Formula & Case & Theory & Remark & Result \\
\hline
H-terminated Si(110) (one H per surface Si atom) & etch step (*Si)(*SiH)2SiH + H2O(g) + H2O(g) → (*Si)(*SiH)2Si(OH) + H2(g) + H2O(g) (H2O replacing H, with a second H2O as the proton's relay), supercell cross-section 1.25 nm² & transition-state theory on HSE06-D3(BJ)//r2SCAN+rVV10 with a ωB97M-V cluster correction & r2SCAN+rVV10 missed its lab check on barriers & log10 of the rate constant of crossing the barrier in s⁻¹ (from the adsorbed state, 25 °C) -16.5; log10 of the rate constant of crossing the barrier in s⁻¹ (from the adsorbed state, 250 °C) -5.7; log10 of the rate constant of crossing the barrier in s⁻¹ (from the adsorbed state, 600 °C) 0.0 \\
otherwise H-saturated Si(001)(2×1) & reaction H2O(g) → OH* + H* (dissociative adsorption; OH goes to the Si atom and H to the Ge atom) at the two atoms of one dimer (bare Si and bare Ge), periodic surface cell, 2.36 nm² & transition-state theory on rev-vdW-DF2//r2SCAN+rVV10 & r2SCAN+rVV10 missed its lab check on barriers & log10 of the rate constant of crossing the barrier in s⁻¹ (from the adsorbed state, 800 °C) 11.3; log10 of the rate constant of crossing the barrier in s⁻¹ (from the adsorbed state, 1000 °C) 11.5 \\
amorphous SiO₂ with 4.1 OH/nm² & reaction O-H* + SiMe3(OMe) → O-SiMe2(OMe)* + CH4 (first ligand exchange), periodic surface cell, 1.45 nm² & transition-state theory on r2SCAN+rVV10 & this method missed its lab check on barriers; a higher saddle may lie on the way; one patch of a glass that a learned potential made; the reference surface relaxed to a lower form & log10 of the rate constant of crossing the barrier in s⁻¹ (from the adsorbed state, 100 °C) -11.3; log10 of the rate constant of crossing the barrier in s⁻¹ (from the adsorbed state, 200 °C) -6.4; log10 of the rate constant of crossing the barrier in s⁻¹ (from the adsorbed state, 300 °C) -3.2; log10 of the rate constant of crossing the barrier in s⁻¹ (from the adsorbed state, 400 °C) -0.9 \\
otherwise H-terminated 4H-SiC(0001) with bilayer steps & reaction BH2* → BH* + H* (decomposition of an adsorbed fragment; the group's H moves to a surface C atom that is two bonds from its site) at two neighbouring atoms of a step's edge (C-BH2 and bare C), periodic surface cell, 2.62 nm² & transition-state theory on RPBE//r2SCAN+rVV10 & r2SCAN+rVV10 missed its lab check on barriers & log10 of the rate constant of crossing the barrier in s⁻¹ (1100 °C) 10.4; log10 of the rate constant of crossing the barrier in s⁻¹ (1350 °C) 10.8; log10 of the rate constant of crossing the barrier in s⁻¹ (1600 °C) 11.1 \\
clean amorphous HfO₂ surface & etch step Cl2(g) → Cl (on 1 Hf and 1 O) + Cl (on 1 Hf) (Cl2 breaking its Cl-Cl bond), 1.19 nm^2 surface supercell & transition-state theory on HSE06-D3(BJ)//r2SCAN+rVV10 & not checked against measurements; one patch of a glass that a learned potential made & log10 of the rate constant of crossing the barrier in s⁻¹ (from the adsorbed state, 25 °C) 10.7; log10 of the rate constant of crossing the barrier in s⁻¹ (from the adsorbed state, 250 °C) 11.3; log10 of the rate constant of crossing the barrier in s⁻¹ (from the adsorbed state, 600 °C) 11.7 \\
bare β-Si3N4(0001) & reaction Si2Cl6 → SiCl3* + SiCl3* (dissociative adsorption; SiCl3 = trichlorosilyl), slab area 1.50 nm² per cell & transition-state theory on r2SCAN+rVV10 & this method missed its lab check on barriers & log10 of the rate constant of crossing the barrier in s⁻¹ (from the adsorbed state, 100 °C) -10.8; log10 of the rate constant of crossing the barrier in s⁻¹ (from the adsorbed state, 200 °C) -5.7; log10 of the rate constant of crossing the barrier in s⁻¹ (from the adsorbed state, 300 °C) -2.4; log10 of the rate constant of crossing the barrier in s⁻¹ (from the adsorbed state, 400 °C) 0.0 \\
otherwise bare Ge(001)-2×1 with one Sn atom paired with the first atom in its dimer & reaction Cl* + H* → HCl(g) (recombinative desorption) at neighbouring atoms of two dimers in one row (Ge-Cl and Ge-H), periodic surface cell, 2.56 nm² & transition-state theory on r2SCAN+rVV10 & this method missed its lab check on barriers; the products lie above the transition state & log10 of the rate constant of crossing the barrier in s⁻¹ (300 °C) 0.8; log10 of the rate constant of crossing the barrier in s⁻¹ (400 °C) 2.6; log10 of the rate constant of crossing the barrier in s⁻¹ (500 °C) 3.9 \\
biaxially strained H-covered Ge(001)-(2×1), ε = −3.0% & reaction H* + H* → H2(g) (recombinative desorption) at the two atoms of one dimer (Ge-H and Ge-H), periodic surface cell, 2.41 nm² & transition-state theory on rev-vdW-DF2//r2SCAN+rVV10 & r2SCAN+rVV10 missed its lab check on barriers & log10 of the rate constant of crossing the barrier in s⁻¹ (300 °C) -2.5; log10 of the rate constant of crossing the barrier in s⁻¹ (400 °C) -0.1; log10 of the rate constant of crossing the barrier in s⁻¹ (500 °C) 1.7 \\
GaN(0001) surface with spectator H adatoms away from the reaction site & reaction AlCH3(g) + NH2* → NH(AlH(CH3))* (insertion in a surface bond) at a surface Ga atom, H adatoms at 0.75 per surface atom, one of them on an adjacent Ga, 1.05 nm² cell & transition-state theory on HSE06-D3(BJ)//r2SCAN+rVV10 & not checked against measurements; a higher saddle may lie on the way; the surface rearranged as it relaxed & log10 of the rate constant of crossing the barrier in s⁻¹ (from the adsorbed state, 700 °C) 2.5; log10 of the rate constant of crossing the barrier in s⁻¹ (from the adsorbed state, 900 °C) 4.3; log10 of the rate constant of crossing the barrier in s⁻¹ (from the adsorbed state, 1100 °C) 5.5 \\
otherwise clean (001) surface of GaAs in the β2(2×4) structure & reaction Ga(CH3)2* → GaCH3* + CH3* (decomposition of an adsorbed fragment; the group's CH3 moves to a surface Ga atom that is two bonds from its site, and its Ga atom bonds to a surface As atom that is bonded to its site) at a threefold atom at the trench's edge and the dimer atom that it bears (Ga-CH3 and As-Ga(CH3)2), periodic surface cell, 2.55 nm² & transition-state theory on HSE06-D3(BJ)//r2SCAN+rVV10 & r2SCAN+rVV10 missed its lab check on barriers; the surface rearranged as it relaxed & log10 of the rate constant of crossing the barrier in s⁻¹ (400 °C) 3.0; log10 of the rate constant of crossing the barrier in s⁻¹ (550 °C) 4.7; log10 of the rate constant of crossing the barrier in s⁻¹ (700 °C) 5.9 \\